Calculated properties

Calculations on an interstitial N2 molecule in amorphous InGaZnO4 of low density (5.53 g/cm³) (at a site beside a void where it rests at charge 0 as an N2 molecule, with N bonded to no metal, and N bonded to no metal, Fermi level at the conduction band minimum, against N2 gas) with HSE06 (relaxed in HSE06) (remark: a learned potential made the glass; not checked against measurements; without dispersion; one site in one model) yield a formation energy (charge 0) of 0.12 eV.
Calculations on SiHN(CH₃)₂ adsorbed on the Mo(111) surface with rev-vdW-DF2 (remark: this method missed its lab check) yield a formation energy (against CH4(g), NH3(g), SiH4(g) and H2(g)) of -1.29 eV.
With rev-vdW-DF2, we obtain for CH₂CC adsorbed on the Ru(0001) surface (remark: this method missed its lab check) a formation energy (against CH4(g) and H2(g)) of 2.99 eV.
Calculations on the cyclo-CCCCHCHCH adsorption structure on Rh(211) with rev-vdW-DF2 (remark: this method missed its lab check) yield a formation energy (against CH4(g) and H2(g)) of 6.17 eV.